We ran r2SCAN on a random substitutional alloy of Y0.5Ca0.5Mo6S8 [R-3] and found that its mixing energy is 0.1 meV/atom, its interaction parameter is 0.006 eV per shared site, its density is 5.37 g/cm³ and its volume above Vegard's law is 0.2 %.

We ran r2SCAN on a random substitutional alloy of Ti3Ga0.75Ge0.25C2 [P6_3/mmc] and found that its mixing energy is -6.8 meV/atom, its interaction parameter is -0.218 eV per shared site, its density is 5.31 g/cm³ and its volume above Vegard's law is -0.1 %.

When a random alloy of Nb1.5Cr0.5AlC [P63/mmc] is calculated with r2SCAN, the mixing energy is 47.0 meV/atom, the interaction parameter is 0.501 eV per shared site, the density is 6.08 g/cm³ and the volume above Vegard's law is 2.0 %.

When a random substitutional alloy of Sc0.067Al0.933N [P6_3mc] is calculated with r2SCAN, the mixing energy is 31.2 meV/atom, the interaction parameter is 1.003 eV per shared site, the density is 3.29 g/cm³ and the volume above Vegard's law is 0.3 %.

When a random substitutional alloy of Gd0.25Nb0.75B2 [P6/mmm] is calculated with r2SCAN, the mixing energy is -6.7 meV/atom, the interaction parameter is -0.108 eV per shared site, the net spin moment is 0.57 μB/atom, the density is 7.32 g/cm³ and the volume above Vegard's law is -1.0 %.

When a random substitutional alloy of Cu2Cd0.25Mg0.75SiSe4 [Pmn2_1] is calculated with r2SCAN, the mixing energy is 0.2 meV/atom, the interaction parameter is 0.010 eV per shared site, the density is 4.86 g/cm³ and the volume above Vegard's law is 0.0 %.

When a random substitutional alloy of Gd1.25La0.75O3 [Ia-3] is calculated with r2SCAN, the mixing energy is 12.9 meV/atom, the interaction parameter is 0.138 eV per shared site, the density is 6.93 g/cm³ and the volume above Vegard's law is 0.0 %.

When a random alloy of CaMo0.75Mn0.25O3 [Pnma] is calculated with r²SCAN+U, the mixing energy is -19.3 meV/atom, the interaction parameter is -0.514 eV per shared site, the density is 4.86 g/cm³ and the volume above Vegard's law is 2.9 %.